We ran r2SCAN meta-GGA on the $\mathrm{Zn_{i}}$ defect in GaAl$_{3}$P$_{4}$ in No. 215 (an ordered alloy) and found that its zinc Bader net charge at a total defect charge of +2 is 0.64 e.